Crystal	Space group	Case	Method	Remark	Result
S diffusing along the Σ11 (113)[1-10] STGB of fcc Ir	-	-	r2SCAN meta-GGA	this method missed its lab check	segregation energy, E_seg, with respect to the most stable bulk site in Ir (negative for attraction) -0.90 eV
indium- and phosphorus-doped TiO2 anatase (1 In and 1 P in place of titanium in 16 formula units)	-	most stable of the arrangements considered, mechanically free, symmetry Pm	r2SCAN+rVV10	not checked against measurements	shortest unit-cell edge 3.716 Å; median cell edge length 3.835 Å; lattice constant along the longest crystallographic axis 9.721 Å; cell volume divided by the number of formula units 34.64 Å³; maximum atomic offset with respect to the ideal structure 0.62 Å
α-Ga2O3 (R-3c) doped with Hf on 3.12% of the Ga sites (1.3×10²¹ cm⁻³)	-	periodic dopants in the neutral charge state, lattice vectors of the r2SCAN-relaxed undoped host, spin-orbit effects omitted	LAK on r2SCAN geometries	not checked against measurements	free-electron density normalized to the dopant density (n/N_dop) 1
c-boron nitride	-	B on the N site, M_tot = 1 μ_B at q = -1, M_tot = 0 μ_B at q = -2	DD-r2SCAN	such values missed their lab check	vertical optical emission energy, conduction band to defect, charge -1 before capture 1.57 eV; optical ionization energy (vertical) for electron detrapping from charge -2 3.20 eV; photon energy of vertical emission on hole capture at charge -2, if radiative 3.47 eV; vertical hole photoionization energy of the defect in charge state -1 5.11 eV
hydroxylated rutile SnO2(110) with terminal OH at 4.7 nm⁻² and bridging OH at 4.7 nm⁻²	-	reaction O-H* + InCp → O-In* + CpH (first ligand exchange), lateral cell area of 1.29 nm²	HSE06-D3(BJ)//r2SCAN+rVV10	not checked against measurements; its electronic state is in doubt; sensitive to the slab's thickness	energy of the separated products relative to the separated reactants -0.39 eV; energy of the adsorbed products relative to the separated reactants, before desorption -0.94 eV; energy cost of desorbing the gaseous product from the surface 0.55 eV
alpha-aluminium oxide	R-3c	C-for-O substitution complexed with a Mg-for-Al substitution, charge 0, spin 1/2, about C1 symmetry, nucleus: Al with 6 O at 1.83 to 1.98 Å, 2.88 Å from the atom with the most spin	HSE06 hybrid DFT	-	N↑ − N↓ in the atom's Voronoi cell 0.006 electrons; net s-electron spin within the atom's projector augmented-wave sphere 0.002 electrons; PAW-sphere p spin population of the atom 0.003 electrons; Nd↑ − Nd↓ in the atom's PAW sphere 0.001 electrons
1L-PtSe2 on polar 1L-CuBiP2Se6	-	√3×√3 supercell stacked on 1×1 with a 30° rotation, lattice mismatch taken up by the polar layer, whose dipole points towards the PtSe2 on its side with Cu	rev-vdW-DF2	not checked against measurements; sensitive to the choice of valence shells	interlayer binding energy Eb 19.59 meV/Å^2; interlayer spacing d (between the facing atomic planes) 3.020 Å
gaseous AlMe(OiPr)	-	name: isopropoxo(methyl)aluminium	binary-encounter-Bethe (BEB) theory on Hartree-Fock orbitals with an ωB97M-V threshold	this method missed its lab check	peak total electron-impact ionisation cross-section 15.5 Å²
MgZnO2 (Pmc21) with Si on 6.25% of the Mg sites (1.3×10²¹ cm⁻³)	-	ordered alloy, periodic array of neutral dopants, at the undoped r2SCAN lattice, no spin-orbit coupling	LAK on r2SCAN geometries	the same calculation in HSE06 missed its lab check	calculated shift in band-gap energy when the undoped host is given as many electrons, balanced by a uniform positive background charge -0.028 eV; upward shift of the absorption onset energy (pristine host, same electron density, uniform neutralising background) 1.556 eV; electron optical effective mass (undoped host, same electron concentration, jellium background) 0.595 mₑ; unscreened Drude plasma energy with the dopants replaced by jellium at the same free-electron density 2.48 eV
oxygen-vacancy–sulfur complex near the interface of an amorphous HfO2 film on amorphous In2O3	-	distance from interface 1 into the amorphous HfO2: 5.4 Å	TASK	one site in one model; shallow levels aren't counted; the defect moves or rebonds away from this site; includes a wider rearrangement of the stack; a more oxidized form may be more stable; its depth differs with its charge	stable charge state at the a-In2O3 VBM 6 e; stable defect charge for the Fermi level at the bottom of the conduction band of amorphous In2O3 0.00 e
free-standing (010) slab of polar orthorhombic (Pca21) HfO2 with 6 cation layers	-	polar axis c, 2×1 cell, bare, doped with 2 Al for Hf and 1 O vacancy per 53 Å² cell, dopants in the second cation layer at the face with the higher vacuum level before doping	r2SCAN+rVV10	not checked against measurements; the k-mesh can miss a band edge	E_vac − E_VBM at the face with the higher vacuum level before doping 7.75 eV; IP at the lower-vacuum-level face (pre-doping) 8.11 eV; EA at the face with the higher vacuum level prior to doping 3.45 eV; electron affinity at the face with the lower vacuum level before doping 3.81 eV; calculated electronic band gap (counting any surface states) 4.31 eV
the aqueous cleavage of the Si-N bond of Si(NH2)F2-NHSiH3 (a cluster model of silicon nitride) by H2F3⁻	-	3 further explicit waters, etchant at 1 mol/L, associative path	ωB97M-V/SMD//B3LYP-D4	this method missed its lab check; another path, with a much lower barrier, may be taken instead; ωB97M-V's Si-N barriers are far below those from measured etch rates	maximum Gibbs energy rise from the reactants or any minimum to a later transition state at 25 °C 34.2 kJ/mol; log10 of the reaction rate per bond in 1/s from the Eyring equation at 25 °C with 1 M etchant 6.8; decimal logarithm of the second-order Eyring rate coefficient per bond in dm³ mol⁻¹ s⁻¹ at 25 °C and infinite dilution 6.8
intermediate in the aqueous oxidation of the Si-Si bond of SiH(OH)-Si on an edge of a ten-atom cage cut from silicon and capped with H, as on a (100) face (a cluster model of silicon) by H2SO5	-	3 further explicit waters, etchant at 1 mol/L, its parts already together, multistep oxidation; at this point: adduct	B3LYP-D4/C-PCM	-	Si–Si_LG distance (LG: leaving group) 2.385 Å
gaseous S(NMe2)2	-	name: bis(dimethylamido)sulfur	ωB97M-V//ωB97X-D3(BJ)	-	N 2p component of the MO emptied upon vertical ionization 77 %; H 1s component of the MO emptied upon vertical ionization 18 %; root-mean-square orbital radius r_rms of the electron removed by vertical ionization 2.0 Å
ZrO2:Lu (Pca2₁, 6.25% cation-site substitution, 1.56% of O sites vacant for charge balance)	-	(001) thin film, +2% epitaxial strain, one Zr30Lu2O63 SQS supercell, lowest unconstrained path found for ferroelectric switching of 32 f.u.	r2SCAN+rVV10	-	transition-state volume per cation 35.27 Å³; calculated electronic band gap (at the transition state) 3.99 eV
platinum	Fm-3m	Fe substituting for Pt at the (111) coherent twin boundary	PBEsol on r2SCAN geometries	not checked against measurements	E_seg at the site nearest the fault plane, negative for binding 0.011 eV; segregation energy at the lowest-energy site near the fault (negative = bound) -0.020 eV